Computed values

| Compound | Symmetry | Method | Result |
|---|---|---|---|
| NaBaMnCl6 | C2 | r2SCAN+U+rVV10 shifted to the HSE06 gap | refractive index at long wavelengths 1.80; electronic permittivity 3.23; refractive index at 589 nm 1.73; birefringence at long wavelengths 0.161; birefringence at 589 nm 0.307; onset of direct absorption at 1 per μm 1.97 eV |
| Ba6AsP2N | P2_1/c, #14 | r2SCAN+rVV10 shifted to the HSE06 gap | refractive index at long wavelengths 2.78; electronic permittivity 7.71; refractive index at 589 nm 3.58; birefringence at long wavelengths 0.082; birefringence at 589 nm 0.278; onset of direct absorption at 1 per μm 1.59 eV |
| Fe8SiO12 | P2_1/m, #11 | r2SCAN+U shifted to the HSE06 gap | refractive index at long wavelengths 2.32; electronic permittivity 5.39; refractive index at 589 nm 2.24; birefringence at long wavelengths 0.429; birefringence at 589 nm 1.402; onset of direct absorption at 1 per μm 1.46 eV |
| PdF4 | P2/c, #13 | r2SCAN+rVV10 shifted to the HSE06 gap | refractive index at long wavelengths 1.87; electronic permittivity 3.49; refractive index at 589 nm 1.93; birefringence at long wavelengths 0.179; birefringence at 589 nm 0.200; Abbe number 18 |
| Rb2PbBr3Cl | Immm, #71 | r2SCAN+rVV10 shifted to the HSE06 gap | refractive index at long wavelengths 1.85; electronic permittivity 3.41; refractive index at 589 nm 1.94; birefringence at long wavelengths 0.094; birefringence at 589 nm 0.155; Abbe number 9.2 |
| C10H14B2CdCl4N2O4 | P-1, #2 | r2SCAN+rVV10 shifted to the HSE06 gap | refractive index at long wavelengths 1.76; electronic permittivity 3.09; refractive index at 589 nm 1.80; birefringence at long wavelengths 0.240; birefringence at 589 nm 0.266; Abbe number 28 |
| C18H12N4 | P-1, #2 | r2SCAN+rVV10 shifted to the HSE06 gap | refractive index at long wavelengths 2.10; electronic permittivity 4.43; refractive index at 589 nm 2.99; birefringence at long wavelengths 1.165; birefringence at 589 nm 2.929; onset of direct absorption at 1 per μm 2.16 eV |
| BiHfSbO6 | P-31c, #163 | r2SCAN shifted to the HSE06 gap | refractive index at long wavelengths 2.11; electronic permittivity 4.46; refractive index at 589 nm 2.17; birefringence at long wavelengths 0.054; birefringence at 589 nm 0.052; Abbe number 26 |
| Sr2CaTeO6 | R-3, #148 | r2SCAN shifted to the HSE06 gap | refractive index at long wavelengths 1.82; electronic permittivity 3.32; refractive index at 589 nm 1.85; birefringence at long wavelengths 0.016; birefringence at 589 nm 0.017; Abbe number 51 |
| MgIn2Te4 | I-4 | r2SCAN shifted to the HSE06 gap + spin-orbit coupling | refractive index at long wavelengths 2.77; electronic permittivity 7.68; refractive index at 589 nm 3.30; birefringence at long wavelengths 0.020; birefringence at 589 nm 0.024; onset of direct absorption at 1 per μm 1.83 eV |
| C12H20N4O12P4 | P-1, #2 | r2SCAN+rVV10 shifted to the HSE06 gap | refractive index at long wavelengths 1.64; electronic permittivity 2.69; refractive index at 589 nm 1.66; birefringence at long wavelengths 0.195; birefringence at 589 nm 0.213; Abbe number 41 |
| Ag2NbO2(PO4) | C2/m | r2SCAN shifted to the HSE06 gap | refractive index at long wavelengths 1.96; electronic permittivity 3.83; refractive index at 589 nm 2.00; birefringence at long wavelengths 0.133; birefringence at 589 nm 0.147; Abbe number 30 |
| InMoO4 | P2_1/c, #14 | r2SCAN+U shifted to the HSE06 gap | refractive index at long wavelengths 2.44; electronic permittivity 5.94; refractive index at 589 nm 2.71; birefringence at long wavelengths 0.207; birefringence at 589 nm 0.504; onset of direct absorption at 1 per μm 1.85 eV |
| La3AgGeTe7 | P6_3, #173 | r2SCAN+rVV10 shifted to the HSE06 gap | refractive index at long wavelengths 3.21; electronic permittivity 10.3; refractive index at 589 nm 3.77; birefringence at long wavelengths 0.023; birefringence at 589 nm 0.053; onset of direct absorption at 1 per μm 1.59 eV |
| Cs2PbO3 | Cmcm, #63 | r2SCAN shifted to the HSE06 gap | refractive index at long wavelengths 1.93; electronic permittivity 3.74; refractive index at 589 nm 2.02; birefringence at long wavelengths 0.029; birefringence at 589 nm 0.043; Abbe number 13 |
| C28H26Cu2N6S4 | P-1 | r2SCAN+rVV10 shifted to the HSE06 gap | refractive index at long wavelengths 1.93; electronic permittivity 3.72; refractive index at 589 nm 2.01; birefringence at long wavelengths 0.580; birefringence at 589 nm 0.682; onset of direct absorption at 1 per μm 1.75 eV |